Simulation summary

r2SCAN+rVV10 run on layered hexagonal (held flat) GaN with Ca on 6.25% of the cation sites and compensating vacancies on 2.08% of the N sites, stress-free, one quasi-random Ga45Ca3N47 cell (remark: not checked against measurements) finished: lattice constant a = 3.357 Å, lattice constant c = 4.629 Å
HSE06 (relaxed in HSE06) run on chlorine substituting for oxygen in amorphous InGaZnO₄ with a low density of 5.24 g/cm³, in place of an O atom that was bonded to two Zn (2.02, 2.04 Å) and two In (2.22, 2.23 Å) (remark: a learned potential made the glass; not checked against measurements; one site in one model) finished: reaction energy of filling the O vacancy (negative if favourable) (from ½Cl2, charge 0 when empty and +1 when filled, Fermi level at the conduction band minimum) = -2.61 eV, reaction energy of filling the O vacancy (negative if favourable) (from ½Cl2, charge +2 when empty and +1 when filled, Fermi level at the conduction band minimum) = -2.87 eV
scalar-relativistic r2SCAN run on Ag + W system (two neutral atoms in free space), interaction energy as a fraction of the bare internuclear repulsion, lowest state identified (remark: not checked against measurements) finished: screening function (0.9 Å apart) = 0.00733, screening function (1 Å apart) = 0.00498
r2SCAN+rVV10 run on HfO₂ (monoclinic, P21/c), in-plane cell vectors of the polar phase's (001) plane scaled by -1% biaxial strain, own orientation of lowest energy finished: effective coordination number of Hf = 6.7, mean bond length of Hf = 2.116 Å, effective coordination number of O = 3.4, mean bond length of O = 2.116 Å
RPBE on rescaled rev-vdW-DF2 geometries run on atomic O on the Pd(111) surface, 1.7 O atoms/nm², most stable site (remark: the same calculation in rev-vdW-DF2 missed its lab check on pure metals) finished: adsorption energy (O taken from gaseous H2O minus H2, negative if exothermic) = 1.29 eV
ωB97M-V//PBE0-D3(BJ) run on gas-phase reaction RuCpI(CO)2 → RuCpI(CO) + CO (remark: this method missed its lab check) finished: bond dissociation enthalpy at 298 K = 159.8 kJ/mol, Gibbs energy of reaction at 298 K and 1 bar = 112 kJ/mol, Gibbs energy of reaction at 500 K and 1 bar = 79 kJ/mol, Gibbs energy of reaction at 700 K and 1 bar = 47 kJ/mol
ωB97M-V with measured sublimation enthalpies and rev-vdW-DF2's formation energy of the solid run on reaction 14 Al(CH3)2Cl(g) + TiI4(g) → Al3Ti(s) + 7 Al(CH3)Cl2(g) + 4 AlI(g) + 21 CH3(g) (remark: this method missed its lab check) finished: reaction enthalpy at 298 K = 41.73 eV
PBE0-D3(BJ)//ωB97X-D3(BJ) run on dissociation of an isolated CHClI molecule into CClI and H⁻ upon capture of a free electron (remark: not checked against measurements) finished: thermochemical threshold energy at 0 K = 3.29 eV